r2SCAN+SOC predicts that a neutral vacant Ta site (site 2 of 3) in C5Ta3TiV (R3m, No. 160) (supercell of 40 atoms) (remark: doubtful: the cells may differ in a second way, such as a distortion that only some of them made, so their differences needn't come from the stated change) has an electronic DOS in a window of about ±0.4 eV centered on the Fermi energy of 0.312 states/eV per atom.
HSE06 hybrid DFT predicts that CuRuTa (I4mm, No. 107) has an electronic DOS in a window of about ±0.4 eV centered on the Fermi energy of 0.439 states/eV per atom.
SOGGA predicts that Ca3YNi8 (Cm) has an electronic DOS in a window of about ±0.4 eV centered on the Fermi energy of 0.853 states/eV per atom.
SOGGA predicts that Co3Ti5 (P6_3/mcm, No. 193) has an electronic DOS in a window of about ±0.4 eV centered on the Fermi energy of 1.184 states/eV per atom.
OFR2 predicts that N3RhSr3 (P6_3/m, No. 176) has an electronic DOS in a window of about ±0.4 eV centered on the Fermi energy of 0.610 states/eV per atom.
r2SCAN+rVV10 predicts that a neutral vacant Ni site (next to 6 Fe and 6 Ni) in Fe2Ni7 (P-31m, No. 162) (supercell of 27 atoms) has an electronic DOS in a window of about ±0.4 eV centered on the Fermi energy of 0.897 states/eV per atom, an electron spin polarization in an energy window around EF of -64.37 %, a total spin magnetic moment of the cell of 31.46 Bohr magnetons and a largest local spin magnetic moment μ_spin of 3.053 Bohr magnetons.
rMS-RPBEl gives Al2CuPd (Fm-3m, No. 225) an electronic DOS in a window of about ±0.4 eV centered on the Fermi energy of 0.199 states/eV per atom.
vdW-DF2 gives a neutral vacant Ge site (4-fold site) in CoGe2Ti (P4/nmm, No. 129) (supercell of 32 atoms) an electronic DOS in a window of about ±0.4 eV centered on the Fermi energy of 0.685 states/eV per atom.
optB88-vdW predicts that Ta substituting for Sc in NiScZn4 (Pmma, No. 51) (1-in-4 replacement) has an electronic DOS in a window of about ±0.4 eV centered on the Fermi energy of 0.469 states/eV per atom.
DFT (PBEsol) predicts that Ba substituting for Th in B4Rh4Th (P4_2/nmc, No. 137) (1-in-4 replacement) has an electronic DOS in a window of about ±0.4 eV centered on the Fermi energy of 0.442 states/eV per atom.
AM05 gives a neutral vacant Ge site (next to 1 C) in CGe2Si2 (Cm, No. 8) (supercell of 50 atoms) an electronic DOS in a window of about ±0.4 eV centered on the Fermi energy of 0.154 states/eV per atom.
vdW-DF gives a neutral vacant Hf site (next to 6 N) in CHf2N5Nb4 (P3m1, No. 156) (supercell of 48 atoms) an electronic DOS in a window of about ±0.4 eV centered on the Fermi energy of 0.259 states/eV per atom.
DFT-LDA predicts that F substituting for N in MoN2Nb (P6_3/mmc, No. 194) (F doping level: 25%) has an electronic DOS in a window of about ±0.4 eV centered on the Fermi energy of 0.401 states/eV per atom.
HSE06 hybrid DFT predicts that HfN4NbTi2 (P4mm, No. 99) has an electronic DOS in a window of about ±0.4 eV centered on the Fermi energy of 0.324 states/eV per atom.
DFT (PBEsol) predicts that As2La2SSc4 (Cm, No. 8) has an electronic DOS in a window of about ±0.4 eV centered on the Fermi energy of 0.980 states/eV per atom, a Hill-averaged shear modulus GH of 33.08 GPa, a Hill Young's modulus EH of 84.08 GPa, a highest Gamma-point phonon wavenumber of the calculated cell of 349.8 cm^-1, a mixing enthalpy with respect to C2/m Sc6As2S and C2/m La6As2S of 76.87 meV atom⁻¹ and a ν (Hill average) of 0.271.
r2SCAN-L predicts that Ge3HfPRh6 (P-6m2, No. 187) has an electronic DOS in a window of about ±0.4 eV centered on the Fermi energy of 0.473 states/eV per atom.
HSEsol gives AlHfPd14 (P4/mmm, No. 123) an electronic DOS in a window of about ±0.4 eV centered on the Fermi energy of 0.625 states/eV per atom.
HSE06 hybrid DFT gives Bi2CuY6 (P31m, No. 157) an electronic DOS in a window of about ±0.4 eV centered on the Fermi energy of 0.591 states/eV per atom, an electron spin polarization in an energy window around EF of 4.48 % and a largest local spin magnetic moment μ_spin of 0.513 Bohr magnetons.
r2SCAN meta-GGA predicts that AuC2Hf4Si (Amm2, No. 38) has an electronic DOS in a window of about ±0.4 eV centered on the Fermi energy of 0.425 states/eV per atom.
HSE12 predicts that a neutral Ru vacancy (4-fold site) in ZrRu6P4 (P-6m2) (33-atom cell) has an electronic DOS in a window of about ±0.4 eV centered on the Fermi energy of 0.268 states/eV per atom.
HSE06 hybrid DFT gives Co3Fe4Pd (I4/mmm, No. 139) an electronic DOS in a window of about ±0.4 eV centered on the Fermi energy of 0.305 states/eV per atom, an electron spin polarization in an energy window around EF of -30.06 % and a largest local spin magnetic moment μ_spin of 3.333 Bohr magnetons.
DFT (PBEsol) gives ordered Sn0.125Ge0.875 (R3, No. 146) an electronic DOS in a window of about ±0.4 eV centered on the Fermi energy of 0.265 states/eV per atom.
HSE06 hybrid DFT predicts that a neutral vacant W site in AgPt6W (P4/mmm, No. 123) (supercell of 32 atoms) has an electronic DOS in a window of about ±0.4 eV centered on the Fermi energy of 0.644 states/eV per atom.
r2SCAN meta-GGA gives O2ScSn (R-3m, No. 166) an electronic DOS in a window of about ±0.4 eV centered on the Fermi energy of 0.120 states/eV per atom.